At the r2SCAN+rVV10 level, Rb₃SmTm₂S₆ (C2/m) shows an energy separation between the two highest valence bands of 0.00 eV.